First-principles data

With DFT-HSE06, we obtain for monoclinic SrV4S7 (strontium vanadium sulfide) [P2_1/c, No. 14] a computed minimum direct band gap of 0.99 eV. Calculations on Zn2CoCl6 [C2/c] with DFT-HSE06 yield a computed minimum direct band gap of 4.73 eV. Calculations on rhombohedral LiPaCSe [R-3m, No. 166] with DFT-HSE06 yield a computed minimum direct band gap of 1.37 eV, a computed band gap including spin-orbit coupling of 1.04 eV and a computed smallest same-k valence-to-conduction gap with SOC of 1.35 eV. Calculations on monoclinic Ca2HgO2Cl2 [C2/m, No. 12] with DFT-HSE06 yield a computed minimum direct band gap of 5.10 eV, a computed band gap including spin-orbit coupling of 4.91 eV and a computed smallest same-k valence-to-conduction gap with SOC of 5.09 eV. Calculations on NpSnBr6 [C2/m] with DFT-HSE06 yield a computed minimum direct band gap of 1.90 eV. Calculations on tetragonal BaSr4Au2O8 (barium strontium gold oxide) [I4/mmm, No. 139] with GW (G0W0@r²SCAN) yield a computed minimum direct band gap of 3.35 eV, a quasi-particle pole strength at the valence band top of 0.76, a spectral weight of the quasiparticle peak at the CBM of 0.81, a computed band gap including spin-orbit coupling of 3.31 eV and a computed smallest same-k valence-to-conduction gap with SOC of 3.31 eV. With DFT-r2SCAN, we obtain for orthorhombic MnPd2O6 (manganese palladium oxide) [Pnnm, No. 58] a computed minimum direct band gap of 0.41 eV. Calculations on monoclinic C2H4N4S [P2_1/c, No. 14] with DFT-HSE06 yield a computed minimum direct band gap of 4.52 eV and a computed band gap including spin-orbit coupling of 4.47 eV. Calculations on cubic AgIF6 [Fm-3m, No. 225] with DFT-HSE06 yield a computed minimum direct band gap of 4.09 eV, a computed band gap including spin-orbit coupling of 3.06 eV and a computed smallest same-k valence-to-conduction gap with SOC of 3.51 eV. With DFT-HSE06, we obtain for monoclinic K2TlCrBr6 (potassium thallium chromium bromide) [P2_1/c, No. 14] a computed minimum direct band gap of 2.61 eV and a computed band gap including spin-orbit coupling of 2.53 eV. Calculations on tetragonal Cd2SnGeP4 [I-4, No. 82] with DFT-HSE06 yield a computed minimum direct band gap of 1.40 eV, a computed band gap including spin-orbit coupling of 1.39 eV and a computed smallest same-k valence-to-conduction gap with SOC of 1.39 eV. Calculations on rhombohedral MgRh2RuO6 (magnesium rhodium ruthenium oxide) [R3, No. 146] with DFT-HSE06 yield a computed minimum direct band gap of 1.77 eV. Calculations on ZnBe3Te4 [P-43m] with DFT-HSE06 yield a computed minimum direct band gap of 2.71 eV, a computed band gap including spin-orbit coupling of 2.40 eV and a computed smallest same-k valence-to-conduction gap with SOC of 2.40 eV. Calculations on monoclinic C3H8CaNO7P [P2_1, No. 4] with DFT-HSE06 yield a computed minimum direct band gap of 6.83 eV and a computed band gap including spin-orbit coupling of 6.74 eV. With DFT-HSE06, we obtain for orthorhombic ordered In0.5Al0.5N [Pna2_1, No. 33] a computed minimum direct band gap of 2.78 eV and a computed band gap including spin-orbit coupling of 2.78 eV. In experiments on In0.5Al0.5N (alloy, wurtzite, P63mc), the optical gap is 2.56 eV (film, sputtered on sapphire, degenerate n-type 10^20-10^21 cm-3, Burstein-Moss shifted). Calculations on orthorhombic Ag3CoF6 (silver cobalt fluoride) [Immm, No. 71] with r²SCAN+U yield a computed minimum direct band gap of 1.80 eV.